Ca2Rh3IrGa4 [P-4m2]
functional: r2SCAN meta-GGA
distance between the nearest iridium and gallium atoms: 2.47 Å
distance between the nearest rhodium and gallium atoms: 2.47 Å
distance between the nearest calcium and rhodium atoms: 3.16 Å

La2SnSe [I4_1/amd]
functional: r2SCAN+rVV10
⟨q_Bader⟩(La): 1.55 e
⟨q_Bader⟩(Sn): -1.68 e
⟨q_Bader⟩(Se): -1.41 e

Y3As2Se [Immm]
functional: r2SCAN meta-GGA
⟨q_Bader⟩(Y): 1.79 e
⟨q_Bader⟩(As): -1.93 e
⟨q_Bader⟩(Se): -1.52 e

Ti3Co2Ga [P4/mmm]
functional: r2SCAN meta-GGA
3d orbital population per Ti atom (occupied states): 3.0
band center ε_3d − E_F of occupied Ti states: -2.09 eV
3d orbital population per Co atom (occupied states): 7.7
band center ε_3d − E_F of occupied Co states: -2.69 eV
4s orbital population per Ga atom (occupied states): 1.2
band center ε_4s − E_F of occupied Ga states: -7.18 eV

EuBi2O4I [P4/mmm]
functional: r2SCAN shifted to the HSE06 gap
ordinary refractive index at 589 nm: 2.50
refractive index along the c axis at 589 nm: 2.38

HgSc2S4 [Fd-3m]
functional: r2SCAN meta-GGA
Pugh ratio (K/G): 2.95
longitudinal wave speed c_L: 4.98 km/s
S-wave velocity V_S: 2.41 km/s
v_m: 2.71 km/s
T_Debye: 286 K
glass limit of κ_lat: 0.69 W/m·K

LiCmTe2 [R-3m]
functional: r2SCAN+rVV10 shifted to the HSE06 gap
ordinary refractive index at 589 nm: 3.56
refractive index along the c axis at 589 nm: 3.18

La3CeO4Cl4 [Pmm2]
functional: r2SCAN+U
N_v at 300 K: 9.7e+20 cm^-3
valence-band separation E_v1 − E_v2 within the VBM spin channel: 2.69 eV
energy spacing ΔE between the α- and β-spin valence-band tops: 2.70 eV

C10H10N8Ni [P-1]
functional: r2SCAN+rVV10
Pugh ratio (K/G): 2.64
longitudinal wave speed c_L: 3.37 km/s
S-wave velocity V_S: 1.69 km/s
v_m: 1.90 km/s
T_Debye: 260 K
glass limit of κ_lat: 0.80 W/m·K

C5H4BaN2O5 [P-1]
functional: r2SCAN+rVV10
average atomic basin volume of barium from Bader analysis: 24.1 Å³
average atomic basin volume of carbon from Bader analysis: 7.4 Å³
average atomic basin volume of oxygen from Bader analysis: 15.9 Å³
average atomic basin volume of nitrogen from Bader analysis: 13.3 Å³
average atomic basin volume of hydrogen from Bader analysis: 3.2 Å³

Ca6Ga2NF [Fm-3m]
functional: r2SCAN meta-GGA
Ga magnetic moment: 0.13 Bohr magnetons

CsCuBeS2 [Cmme]
functional: r2SCAN meta-GGA
principal component of the electric field gradient at the cesium site: 4.45 ×10²¹ V/m²
η_Q(Cs): 0.94
abs(C_Q) for Cs: 0.369 MHz
position of the highest-frequency peak in the cesium NQR spectrum: 0.072 MHz
principal component of the electric field gradient at the copper site: -10.7 ×10²¹ V/m²
η_Q(Cu): 0.28

La2Mg4NiPt [Amm2]
functional: r2SCAN meta-GGA
absorption cross section per unit volume of a small sphere in water from 400 to 700 nm: 18 μm²/μm³
absorption cross section per unit volume of a small sphere in water from 700 to 1350 nm: 5.4 μm²/μm³

Ca2(SO4)(OH)2 [C2/c]
functional: r2SCAN meta-GGA
electron effective mass for density of states calculations: 0.54 m0
conduction-band effective DOS at 300 K: 9.9e+18 cm^-3
energy separation to the next conduction band: 1.46 eV
m_h*: 7.0 m0
density-of-states mass m_d* for holes: 9.0 m0
N_v at 300 K: 6.8e+20 cm^-3

Ba2Mg4Zn3In [P-4m2]
functional: r2SCAN meta-GGA
orbital-resolved DOS at E_F for Ba 5d (eV⁻¹ per Ba atom): 1.08
orbital-resolved DOS at E_F for Zn 3d (eV⁻¹ per Zn atom): 0.004
orbital-resolved DOS at E_F for In 5s (eV⁻¹ per In atom): 0.040
orbital-resolved DOS at E_F for In 5p (eV⁻¹ per In atom): 0.71

CaNi5Sn3 [Cmcm]
functional: r2SCAN meta-GGA
unscreened Drude plasma frequency ħω_p: 3.12 eV
minimum Drude plasma frequency over polarization directions: 2.44 eV
first (lowest) plasmon energy: 14.46 eV
−Re(ε)/Im(ε) at a wavelength of 633 nm: 0.27
fraction of incident sunlight absorbed by an opaque specimen: 42 %
visible transmittance T_vis at a film thickness of 10 nm: 34 %